At the SevenNet-l3i5+D3(BJ) (machine-learned potential) level, ScCsSe2 in C2/c shows a formation energy from the elements of -1.48 eV/atom.